Calculated properties

When F on C's site in a stack of monoclinic HfO2(001) between Ti3AlC(001) electrodes (2.1 Å inside the electrode from interface 1, at a site bonded to 6 Ti, 7.5×10¹³ per cm²) is calculated with r2SCAN meta-GGA (remark: one site in one model), the length of the shortest bond formed by the F atom, with Ti is 2.05 angstrom and the Bader partial charge of F is -0.91 e.
When the F-for-N substitution in a metal-insulator-metal structure (TiN(111) electrodes, orthorhombic Hf0.5Zr0.5O2, 5.6 excess O per nm²) (1.0 Å inside the electrode from interface 1, at a site bonded to 6 Ti, 6.3×10¹³ per cm²) is calculated with r2SCAN meta-GGA (remark: one site in one model), the length of the shortest bond formed by the F atom, with Ti is 2.19 angstrom and the Bader partial charge of F is -0.90 e.